First-principles data

Compound & Symmetry & Theory & Result \\
\hline
intermetallic Sc$_3$HfRh$_4$ & R$\bar{3}$m & DFT (r2SCAN) & states at the Fermi level per eV per atom of its element (Sc 3d) 0.40; states at the Fermi level per eV per atom of its element (Hf 5d) 0.52; states at the Fermi level per eV per atom of its element (Rh 4d) 0.54 \\
Sr2Ni5Ga4 & Fmmm & DFT (r2SCAN) & states at the Fermi level per eV per atom of its element (Sr 4d) 0.29; states at the Fermi level per eV per atom of its element (Ni 3d) 0.57; states at the Fermi level per eV per atom of its element (Ga 4s) 0.050; states at the Fermi level per eV per atom of its element (Ga 4p) 0.42 \\
Ta$_2$PdSe$_4$S$_2$ & C2/m & r2SCAN+rVV10 & states at the Fermi level per eV per atom of its element (Pd 4d) 0.050; states at the Fermi level per eV per atom of its element (Ta 5d) 0.40; states at the Fermi level per eV per atom of its element (Se 4p) 0.051; states at the Fermi level per eV per atom of its element (S 3p) 0.050 \\
K$_2$PtPaO$_6$ (potassium platinum protactinium oxide) & Fm$\bar{3}$m & DFT (r2SCAN) & states at the Fermi level per eV per atom of its element (Pt 5d) 1.52; states at the Fermi level per eV per atom of its element (Pa 6d) 0.014; states at the Fermi level per eV per atom of its element (Pa 5f) 0.12; states at the Fermi level per eV per atom of its element (O 2p) 0.46 \\